Calculated properties

hexagonal Re2C(10-10) (P6_3/mmc), 7.4 Å thin film by PET-MAD-S 1.6 (machine-learned potential) -> γ_surf 3.70 J/m2
trigonal Ga2AlN3(11-20) (P3m1), 4.7 Å thin film by PBEsol -> γ_surf 2.18 J/m2
ilmenite-type MgTiO3(0001), 18.5 Å thin film by BLYP -> calculated minimum direct band gap 3.545 eV [experimental value: bulk MgTiO3 (geikielite, R-3): band gap = 3.7 eV]
orthorhombic ordered W0.5Mo0.5(100) (Cmmm), 9.4 Å thin film by PBE -> WF 4.04 eV
monoclinic Ge2Si(100) (C2/m), 5.9 Å layer with hydrogen surface passivation by r2SCAN -> surface energy referenced to the bulk and molecular H2 0.242 J/m2
monoclinic PtCu (C2/m) by r2SCAN -> smallest interatomic separation 2.574 Å
hexagonal ThRu3B2 (P6/mmm), neutral Ru-on-B antisite (Ru_B), 36-site supercell by r2SCAN -> near-Fermi-level density of states (DOS, window half-width ≈ 0.4 eV) 0.584 states/eV per atom
tetragonal PtNiSi2(110) (P4mm), 9.2 Å thin film by r2SCAN -> WF 4.88 eV
tetragonal Mg3SeTe2 (I-4m2), neutral Mg vacancy (V_Mg) (next to 2 Se and 2 Te), 30-site supercell by HSE06@PBE -> calculated HOMO-LUMO gap 1.763 eV
fluorite-type PtAl2(110), 12.5 Å thin film by r2SCAN -> γ_surf 1.50 J/m2
rock salt ZnO(001), 10.8 Å thin film by PBE -> conduction band minimum below the vacuum level 4.52 eV [experimental value: ZnO (wurtzite, P63mc): electron affinity = 4.35 eV]
chalcopyrite ZnGeAs2(110), 4.0 Å thin film by LDA -> calculated electronic band gap 0.96 eV [experimental value: bulk ZnGeAs2 (chalcopyrite, I-42d): band gap = 1.15 eV (at Γ)]
monoclinic Ni3Al4(001) (C2/m), 4.6 Å thin film by PBE -> γ_surf 1.27 J/m2
IrNiGe2 (P21/m), (010) surface, 7.2 Å film by PW91 -> calculated electronic band gap 0.00 eV
Al2PAs (R3m), (11-20) surface, 11.9 Å film by PBE+D3 (remark: doubtful: it includes the strain energy of another functional's geometry) -> γ_surf 0.96 J/m2
orthorhombic ordered Ta0.5Nb0.5B(010) (Amm2), 8.2 Å thin film by LDA -> near-Fermi-level density of states (DOS, window half-width ≈ 0.2 eV) 0.593 states/eV per atom